compound & space group & theory & remark & E_form [eV/atom] & measured \\
\hline
zirconium niobium carbide (ZrNbC2) & R-3m & r2SCAN+rVV10 & doubtful: it includes the strain energy of another functional's geometry & -0.92 & - \\
Au-Ag-Sn compound Au4Ag5Sn3 & P3m1 & DFT-PBEsol & - & -0.07 & - \\
Y2SbTe2S & P-3m1 & DFT-r2SCAN & - & -1.18 & - \\
Ni-Cu compound NiCu & P4/nmm & DFT-PBE & - & 0.02 & - \\
silver sodium oxide (AgNa3O2) & R-3m & MACE-MPA-0 (machine-learned potential) & - & -0.95 & - \\
TiSnS2Se2 & P3m1 & r2SCAN+D3(BJ) & - & -0.95 & - \\
Hg3SeTe2 & P3m1 & PET-OMAD-S (machine-learned potential) & - & -0.14 & - \\
InGa2Sb2As & P3m1 & DFT-PBEsol & - & -0.10 & - \\
tungsten tantalum selenide (WTaSe4) & P-3m1 & DFT (LDA) & - & -0.66 & - \\
MgCd4ZnS6 & P3m1 & DFT-PBEsol & - & -0.77 & - \\
gold indium chloride (AuInCl4) & R-3m & DFT-r2SCAN & doubtful: it includes the strain energy of another functional's geometry & -0.58 & - \\
Mn-Fe-Pt-Pd compound MnFe2PtPd8 & Pmm2 & DFT (LDA) & doubtful: it includes the strain energy of another functional's geometry & -0.06 & - \\
half-Heusler YPdBi & F-43m & DFT-PBE & - & -0.95 & - \\
YSc3Al4N8 & R-3m & DFT-PBE & - & -1.41 & - \\
Ag7In5 & Imm2 & DFT-PBEsol & - & -0.02 & - \\
niobium molybdenum arsenide (NbMoAs4) & Cm & DFT-PBEsol & - & -0.40 & - \\
lithium silver magnesium telluride (LiAgMgTe2) & C2/m & DFT-PBE & doubtful: it includes the strain energy of another functional's geometry & -0.33 & - \\
Ni-Pd-Cu-In compound NiPdCu2In2 & P-6m2 & PET-OMat-S (machine-learned potential) & - & -0.10 & - \\
hafnium zirconium niobium nitride (HfZrNbN3) & P21/m & revPBE & - & -1.55 & - \\
thallium tin selenide (Tl2SnSe3) & P-1 & DFT-PBEsol & - & -0.33 & - \\
vanadium titanium silicide (VTi3Si8) & Amm2 & PET-MAD-S 1.6 (machine-learned potential) & - & -0.49 & - \\
TiBiSc2O6 & R3 & DFT-PBE & - & -2.72 & - \\
ordered Ta0.5Nb0.5P & Imm2 & DFT-PBEsol & - & -1.06 & - \\
Cd-Al compound CdAl11 & Amm2 & PET-OMat-S (machine-learned potential) & - & 0.06 & - \\
chromium vanadium silicide (Cr3VSi4) & R3 & MACE-MPA-0 (machine-learned potential) & - & -0.35 & - \\
hafnium selenide (HfSe2) & Fm-3m & DFT (LDA) & - & -0.97 & - \\
WSSe & R3m & LAK & doubtful: it includes the strain energy of another functional's geometry & -0.64 & - \\
La-Ag compound LaAg2 & P6/mmm & PET-OMat-S (machine-learned potential) & - & -0.31 & - \\
cubic perovskite SrZrO3 & - & DFT-PBEsol & - & -3.32 & SrZrO3 (Pnma): formation enthalpy -1767.3 kJ/mol (298 K) \\
Si2CGe & Pmm2 & PBEsol+D3 & - & 0.37 & - \\
lithium nickel titanium oxide (Li2NiTi3O8) & R3 & PBE+U & - & -2.92 & - \\
Au-Bi compound Au2Bi & Fd-3m & PET-OMat-S (machine-learned potential) & - & -0.07 & - \\